(0001) surface of α-quartz (SiO₂) with 9.7 geminal silanol groups per nm², N atom (in C6H20AlN3; bonded to 2 C and Al) of reacted Al(NMe2)3 (turned into C6H20AlN3 (with H2 from the slab, on O)), coverage 0.70 per nm² by r²SCAN+rVV10 (remark: other products may be lower) -> minimum bond distance r_min(N–C) 1.44 Å, length of the longest nitrogen–carbon bond 1.45 Å, N–Al bond length 1.78 Å, perpendicular height above the outermost heavy atom of the adsorbate-free substrate 2.7 Å
(1̄11)-oriented monoclinic HfO₂ with a hydroxylated surface holding 2.3 terminal OH, 2.3 bridged OH and 2.3 H₂O per square nanometre, N atom (in C6H18N3Sn; bonded to 2 C and Sn; accepting an H bond from O) of the adsorbed product of the step O-H* + Sn(NMe2)4 → O-Sn(NMe2)3* + HNMe2, coverage 0.76 per nm² by r²SCAN+rVV10 (remark: the product may have lower forms) -> minimum bond distance r_min(N–C) 1.44 Å, length of the longest nitrogen–carbon bond 1.46 Å, N–Sn bond length 2.12 Å, H···A distance as acceptor A in O–H···A 1.69 Å, perpendicular height above the outermost heavy atom of the adsorbate-free substrate 1.2 Å